bare W(110), reaction Zr(NMe2)4 → C8H23N4Zr* + H* (by C-H scission; Zr(NMe2)4 = tetrakis(dimethylamido)zirconium) at a full inhibitor layer of aniline (bound by aniline → C6H6N* + ½ H2; 2.0 per nm²), 1.48 nm² cell, gas at 10 Pa; transition-state theory on rev-vdW-DF2//r2SCAN+rVV10 (remark: not checked against measurements; assumes that the H is carried off; its electronic state is in doubt; with estimated vibrations); log10 of the net rate per site in s⁻¹, ignoring competing reactions (150 °C) -2.1; log10 of the net rate per site in s⁻¹, ignoring competing reactions (250 °C) -3.1; log10 of the net rate per site in s⁻¹, ignoring competing reactions (350 °C) -3.7
am-In2O3, O atom (bonded to 4 In at 2.17 to 2.33 Å), defect-free quenched configuration #1; r2SCAN with semicore states (remark: such values missed their lab check; a learned potential made the glass); quadrupole coupling C_Q of ¹⁷O 2.49 MHz
gaseous COBr, name: bromooxocarbon; ωB97M-V//ωB97X-D3(BJ); Br 4p share of the orbital emptied by vertical ionization 50 %; C 2s share of the orbital emptied by vertical ionization 20 %; C 2p share of the orbital emptied by vertical ionization 15 %; O 2p share of the orbital emptied by vertical ionization 13 %; root-mean-square radius of the orbital emptied by vertical ionization 1.7 Å
am-InGaZnO4, Zn atom (bonded to 4 O; to 5 O without the defect; 2.58 Å from the defect) at an O vacancy (charge +2; the missing O was bonded to 2 Ga and 1 Zn; nearest metals Ga at 2.3 Å, Zn at 2.6 Å, Ga at 3.0 Å, Ga at 3.4 Å and Zn at 3.4 Å); HSE06 on r2SCAN geometries (remark: such values missed their lab check; a learned potential made the glass); quadrupole coupling C_Q of ⁶⁷Zn 32.0 MHz
Si(100)-(2×1), with one Cl on each dimer atom, etch step Cl2(g) → Cl (held as an anion, near the surface but with no covalent bond to it) + Cl (on the site's own Si and its neighbour Si), with the surface's Si-Si (the named bond) parted (the first reaction of Cl2 near the Si-Si dimer bond of (*Ge)(*Si)(*SiCl)SiCl; Ge in place of one of the site's Si neighbours), 1.18 nm² cell; transition-state theory on HSE06-D3(BJ)//r2SCAN+rVV10 with a ωB97M-V cluster correction (remark: r2SCAN+rVV10 missed its lab check on barriers; another bond may react more easily); log10 of the rate of crossing the barrier in s⁻¹ (from the gas at 1 Torr, per free site, 25 °C) -11.9; log10 of the rate of crossing the barrier in s⁻¹ (from the gas at 1 Torr, per free site, 250 °C) -5.8; log10 of the rate of crossing the barrier in s⁻¹ (from the gas at 1 Torr, per free site, 600 °C) -2.3; log10 of the rate constant of crossing the barrier in s⁻¹ (from the adsorbed state, 25 °C) -5.1; log10 of the rate constant of crossing the barrier in s⁻¹ (from the adsorbed state, 250 °C) 2.0
the reaction CF2C(O)O* → CFC(O)O* + F* on Ru(0001); r2SCAN+rVV10//rev-vdW-DF2 (remark: the same calculation in rev-vdW-DF2 missed its lab check); activation barrier from the adsorbed reactant 0.46 eV
antipolar orthorhombic (Pbca) Hf0.5Zr0.5O2 with Lu on 3.12% of the cation sites and Ta on 3.12% of the cation sites, stress-free, one quasi-random Hf15Zr15LuTaO64 cell; r2SCAN+rVV10 (remark: not checked against measurements); shortest edge of the pseudocubic cell 5.013 Å; middle edge of the pseudocubic cell 5.067 Å; longest edge of the pseudocubic cell 5.239 Å
appearance of O⁺ from gaseous HfO(OH) under electron impact (co-products: Hf(OH) + 2 e⁻); r2SCAN-D4//ωB97X-D3(BJ) (remark: not checked against measurements); thermochemical threshold energy at 0 K 21.44 eV